Simulation summary

DFT-LDA run on MnFeTe2 in P-3m1 finished: mean Fermi velocity ⟨v_F⟩ = 3.010 10⁵ m/s, largest single-site spin moment (m_max) = 3.392 Bohr magnetons
PBE+D4 run on BaK3 in Fm-3m (remark: doubtful) finished: mean Fermi velocity ⟨v_F⟩ = 4.732 10⁵ m/s
DFT (PBE) run on AlCu in R-3m, +1% biaxial strain in the (10-10) plane, other dimensions held (remark: doubtful) finished: mean Fermi velocity ⟨v_F⟩ = 7.670 10⁵ m/s
LDA (VWN) run on CuPTe2 in R-3m (remark: doubtful) finished: mean Fermi velocity ⟨v_F⟩ = 9.067 10⁵ m/s
WC run on Au2BiSn in P-6m2 (remark: doubtful) finished: mean Fermi velocity ⟨v_F⟩ = 7.969 10⁵ m/s
WC run on body-centered cubic Al (remark: doubtful) finished: mean Fermi velocity ⟨v_F⟩ = 16.12 10⁵ m/s
DFT (PBEsol) run on Fe2OS in R-3m, fixed Co2OS cell finished: mean Fermi velocity ⟨v_F⟩ = 1.568 10⁵ m/s, largest single-site spin moment (m_max) = 2.942 Bohr magnetons
DFT (PBEsol) run on Fe2Co in Fmmm finished: mean Fermi velocity ⟨v_F⟩ = 3.542 10⁵ m/s, spin polarization ratio near the Fermi energy = -29.65 %, largest single-site spin moment (m_max) = 2.433 Bohr magnetons
DFT (PBEsol) run on InBSb2 in R3m (remark: doubtful) finished: mean Fermi velocity ⟨v_F⟩ = 4.688 10⁵ m/s
r2SCAN meta-GGA run on CdSiSb2 in P4/mmm (remark: doubtful) finished: mean Fermi velocity ⟨v_F⟩ = 9.481 10⁵ m/s
r2SCAN meta-GGA run on SrIn2 in P6/mmm (remark: doubtful) finished: mean Fermi velocity ⟨v_F⟩ = 7.105 10⁵ m/s
DFT-LDA run on NiSc in Pm-3m, +3% biaxial strain in the (001) plane, other dimensions held finished: mean Fermi velocity ⟨v_F⟩ = 6.000 10⁵ m/s, E_strained − E_unstrained = 22.20 meV atom⁻¹, average in-plane stress (tensile positive) = 7.804 GPa
r2SCAN meta-GGA run on TiIn in Pm-3m, fixed HfIn cell (remark: doubtful) finished: mean Fermi velocity ⟨v_F⟩ = 3.287 10⁵ m/s
SCAN run on Ta2ZnSi in Pmmm, fixed Ta2ZnGe cell (remark: doubtful) finished: mean Fermi velocity ⟨v_F⟩ = 5.774 10⁵ m/s
DFT (PBEsol) run on NiAg3 in P4/mmm, under uniaxial strain of -1.5% in the [110] direction finished: mean Fermi velocity ⟨v_F⟩ = 5.377 10⁵ m/s, E_strained − E_unstrained = 0.730 meV atom⁻¹, uniaxial stress σ (positive in tension) = -1.040 GPa
DFT-LDA run on rock-salt NbN finished: mean Fermi velocity ⟨v_F⟩ = 9.233 10⁵ m/s